* Co4AgRuAl4 (P2/m, #10): DFT (LDA) (remark: doubtful: it includes the strain energy of another functional's geometry) energy of mixing from Co2AgAl2 and Co2RuAl2 in the R-3m structure 34.62 meV/atom